Calculations on the (110) surface of VCo2Sn (Fm-3m) (4.3 Å film) with GGA-PBEsol yield a work function of 4.62 eV. With GGA-PBE, we obtain for ordered CdSe0.75S0.25 (P-43m) a volume of 29.0 Å³/atom. Calculations on a sheet of Na2H6SnO6 (R-3) (1 layer) with vdW-DF-C09 yield an electron affinity of 2.10 eV. Calculations on the YbBaPBr (11-20) surface (R3m) (8.9 Å thick) with GGA-PBE yield a surface energy of 0.57 J/m2. With PW91, we obtain for ordered Cd0.75Zn0.125Hg0.125Se (P1) (remark: doubtful: it includes the strain energy of another functional's geometry) an energy of mixing from Cd3ZnSe4 and Cd3HgSe4 in the Pc structure of -0.319 meV/atom. Calculations on the tetragonal hafnium dioxide (100) surface (8.9 Å thick) with GGA-PBE yield an electron affinity of 1.83 eV. Experimentally, HfO2 (phase not stated) has an electron affinity of 2.5 eV. With LDA, we obtain for the (11-20) surface of PtNiAl3 (P3m1) (4.1 Å film) (remark: doubtful: it includes the strain energy of another functional's geometry) a surface energy of 1.80 J/m2. Calculations on the AlBP2 (010) surface (Cm) (6.6 Å thick) with PET-OMat-S (machine-learned potential) yield a surface energy of 0.82 J/m2. Calculations on Na2CdSnS4 (I-42m) with GGA-PBEsol yield a lattice constant a of 7.272 Å, a lattice constant c of 6.580 Å, a density of 3.869 g/cm³, a mean distance to the nearest neighbour of 2.597 Å and a shortest distance between two atoms of 2.413 Å. With GGA-PBE, we obtain for the (110) surface of CoCu2Ti (P4mm) (8.6 Å film) a work function of 4.34 eV. Calculations on the (100) surface of NiSi (Pmmn) (8.8 Å film) with r²SCAN yield a density of states within about 0.2 eV of the Fermi level of 0.363 states/eV per atom. Calculations on the (100) surface of VWN2 (Imm2) (8.5 Å film) with MACE-MPA-0 (machine-learned potential) yield a surface energy of 2.05 J/m2. With LDA, we obtain for a Bi dopant on a Te site (Bi_Te) (site 3 of 3) in ordered MoS0.5Te1.5 (P3m1) (on 1 of 12 sublattice sites) a substitution energy of 0.94 eV. With GGA-PBE, we obtain for InGa2AlAs4 (R3m) a lattice constant a of 4.142 Å and a lattice constant c of 40.67 Å. With GGA-PBE, we obtain for Cd substituting for Tl in Li5TlIn (R3m) (1 in 4) a density of states within about 0.4 eV of the Fermi level of 0.356 states/eV per atom. Calculations on Cd4AgAuLi2 (R3m) with GGA-PBE yield a lattice constant a of 4.741 Å and a lattice constant c of 23.32 Å. With GGA-PBEsol, we obtain for NbVO4 (I-4m2) a density of states within about 0.4 eV of the Fermi level of 0.529 states/eV per atom, a spin polarisation near the Fermi level of 86.62 % and a largest spin moment on one atom of 1.330 μB. With HSE06@PBE, we obtain for a two-dimensional (2D) nanosheet of PtPdSe2S2 (P-1) (layer count 2) an ionization energy of 5.90 eV. With GGA-PBE, we obtain for NiRuSi4 (P4/mmm) (remark: doubtful: it includes the strain energy of another functional's geometry) an energy of formation of -0.32 eV/atom. Calculations on the AlInO3 (001) surface (C2/m) (11.7 Å thick) with PBEsol+D3(BJ) yield an ionization energy of 6.39 eV. Calculations on the (100) surface of CoNiGeSi (P21) (4.6 Å film) with MACE-MPA-0 (machine-learned potential) yield a surface energy of 1.03 J/m2. Calculations on the SnHfO4 (010) surface (P21/m) (5.2 Å thick) with GGA-PBEsol yield a calculated smallest direct gap of 1.958 eV. With rev-vdW-DF2, we obtain for Cl substituting for Te (site 1 of 3) in WMoSeTe3 (P3m1) (1 in 12) a lattice constant a of 3.452 Å, a lattice constant c of 13.85 Å, a mean distance from the doped site to its 3 nearest neighbours of 2.499 Å and a change in volume per atom of -1.109 %. With PBE+D3(BJ), we obtain for a neutral Sn-site vacancy (V_Sn) in SnZrSe4 (P-3m1) (supercell of 24 atoms) a mean outward shift of the defect site's first shell of neighbours of -0.265 Å and a largest shift of a host atom of 1.498 Å.